Within DFT (PBEsol), MnPt3 (space group P63/mmc, No. 194) (in the unit cell of MnFe3) is found to have a computed electronic band gap of 0.00 eV.
CrIn (space group Fd-3m, No. 227) was studied in DFT (r2SCAN), where its mean atomic volume equals 19.1 Å3/atom.
Within DFT-LDA, Ca3MgZn2N2P2 (space group Pm, No. 6) is found to have a hole effective mass mh* harmonically averaged over directions of 0.247 mₑ.
InSc7N8 (space group R-3m, No. 166) was studied in SevenNet-0 (machine-learned potential) (remark: without LO-TO splitting), where its highest phonon wavenumber at q = 0 (without LO–TO splitting) equals 640 cm⁻¹.